compound; space group; system; method; result
Ta7Mo; Cmmm, no. 65; -1.6% biaxial strain in the (010) plane; DFT-HSE06; "mean density of states in a window of roughly ±0.2 eV centred on EF 0.953 states/eV per atom; strain energy 8.031 meV per atom; half-trace of the in-plane stress tensor (compression negative) -5.060 GPa"
V2Cr3; I4/mmm, no. 139; -1% biaxial strain in the (110) plane; DFT-r2SCAN; out-of-plane strain normal to (110) 1.142 %
Ba3HfZrTiO9; P3m1, no. 156; +2% biaxial strain in the (0001) plane; DFT-r2SCAN; theoretical Eg^dir 2.988 eV
CsSnFBr2; P2_1/m, no. 11; at 1.5 GPa; DFT-HSE06; "a 8.426 Å; unit-cell parameter b 4.356 Å; unit-cell edge length c 8.573 Å; mass density 4.762 g/cm³; average nearest-neighbor distance 2.611 Å; smallest first-neighbour distance of bromine 2.971 Å"
YAlO3; Pnma; +2.4% uniaxial strain along [100]; DD-r²SCANH; theoretical electronic band gap 8.64 eV
Zr2TiPt; P4/mmm, no. 123; -; PET-OMAD-S (machine-learned potential); bulk modulus B 123 GPa
Y3PdAg2; P4/mmm; -; DFT-r2SCAN; electron-phonon resistivity at 300 K 20.5 micro-ohm cm
KBr2; C2/m, no. 12; +4.5% biaxial strain in the (100) plane; AM05; theoretical Eg^dir 2.035 eV